First-principles data

Formula & Space group & Case & Method & Remark & Result & lab value \\
\hline
Ge$_{2}$Sb$_{2}$Se$_{5}$ & P-3m1, no. 164 & two-dimensional (2D) nanosheet, 1 layer & rev-vdW-DF2 & - & heat of formation -0.23 eV per atom & - \\
epsilon-InSe & - & - & vdW-DF2 & doubtful: the gap is so narrow that the bands may be inverted & CBM effective mass 0.05 m₀ & InSe (phase not stated): electron mass = 0.143 m_e \\
TiS3 & P21/m & - & HSEsol & - & calculated band gap 1.05 eV & band gap = 1.3 eV \\
BaSrZrTiO$_{6}$ & Pmm2, no. 25 & - & PBEsol & - & volume per atom 13.5 Å³ per atom & - \\
TiSnS$_{3}$Se & P3m1, no. 156 & Sb-for-S substitution (Sb$_{\mathrm{S}}$) (site 1 of 3), under +1.6% of biaxial strain in the (0001) plane, 1 in 12 & optB88-vdW & doubtful: it includes the strain energy of another functional's geometry & ΔE$_{sub}$ 2.19 eV & - \\
orthorhombic LaScO$_{3}$ & - & (001) slab, 11.4 Å film & PBE & - & ionization potential (IP) 5.46 eV & - \\
Al$_{5}$PAs$_{4}$ & I-4m2, no. 119 & - & PET-MAD-S 1.6 (machine-learned potential) & - & C$_{44}$ 53.83 GPa; polycrystalline Poisson's ratio ν (Hill average) 0.253; Vickers hardness H$_{V}$ from an empirical formula 6.226 GPa; isotropic aggregate V$_{P}$ 6.017 km/s; shear sound speed (polycrystalline) 3.459 km/s; Debye temperature from elastic constants 405.5 K & - \\
wolframite-type InTaO$_{4}$ & - & - & MACE-MPA-0 (machine-learned potential) & - & compression modulus 164 GPa & bulk modulus = 179 GPa (wolframite) \\
cubic diamond (C) & - & (111) slab, 10.3 Å film, hydrogen-capped & r²SCAN+D4 & - & calculated band gap 3.18 eV & bulk C (diamond, Fd-3m): band gap = 5.4 eV (0 K) \\
CdCl$_{2}$ & Pnnm, no. 58 & (001) slab, 3.9 Å film & LDA & doubtful: it includes the strain energy of another functional's geometry & surface energy γ 0.24 J/m2 & - \\
SnGeSb$_{4}$Se$_{8}$ & - & two-dimensional (2D) nanosheet & PBE & - & lattice parameter a 4.060 Å; cell parameter along the b axis 7.032 Å; distance between the outermost atomic planes 10.75 Å & - \\
rock-salt YN & Fm-3m & (001) surface, 7.4 Å film & PBE & - & avg. NN distance r$_{NN}$ 2.369 Å; film thickness t from the outermost nuclear positions 4.766 Å; closest atom–atom distance 2.355 Å & - \\